DFT results

galena (PbS) (Fm-3m), interstitial P
functional: DD-RSH-CAM
closest phosphorus–sulfur distance, charge state +3: 2.06 angstrom
closest phosphorus–sulfur distance, charge state -1: 2.06 angstrom